* Sc(CH3)I2 adsorbed on Al/Sc-terminated Al3Sc(111): rev-vdW-DF2 internal Sc-I bond length of the adsorbate 2.88 Å